{"formula": "MnTi4S8", "sg": "C2/m", "xc": "r2SCAN", "magnetic moment [μB/atom]": 0.25}
{"formula": "CrO₁₂Pu₃Tl₂", "sg": "No. 12", "xc": "r2SCAN+U", "magnetic moment [μB/atom]": 0.44}
{"formula": "Ta3Te2Se4", "sg": "P3m1", "xc": "r2SCAN+rVV10", "magnetic moment [μB/atom]": 0.00}
{"formula": "CrGaIrTi", "sg": "No. 216", "xc": "r2SCAN", "magnetic moment [μB/atom]": 0.00}
{"formula": "AsNiS", "sg": "No. 29", "xc": "r2SCAN", "magnetic moment [μB/atom]": 0.24}
{"formula": "AlFeMn₂O₆", "sg": "No. 1", "xc": "r2SCAN+U", "magnetic moment [μB/atom]": 0.30}
{"formula": "B₂Fe", "sg": "No. 194", "xc": "r2SCAN", "magnetic moment [μB/atom]": 0.00}
{"formula": "Mn3OF6", "sg": "P1", "xc": "r2SCAN+U", "magnetic moment [μB/atom]": 1.30}